DFT results

According to DFT (PBEsol), L12 Pd₃Ti (ε_biax = +2.4% in the (111) plane) has an E(ε) − E(0) of 19.59 meV atom⁻¹ and an average in-plane stress (tensile positive) of 8.685 GPa.
At the TM level, Al₂Ba₂O₅ (P4/mmm) shows a direction-averaged hole mass m_h (harmonic mean) of 1.033 m_0.
According to OFR2, PtMnTe (R3m) has a magnetic moment per atom of 0.00 μB/atom.
According to DFT (PBEsol), PtLaSbO₆ (P312) has a volume per atom of 13.8 Å3/atom.